First-principles data

Compound, Symmetry, Theory, Remark, Density of states within about 0.4 eV of the Fermi level [states/eV per atom]
ordered NbS0.25Se1.75, P3m1, vdW-DF-C09, doubtful, 0.716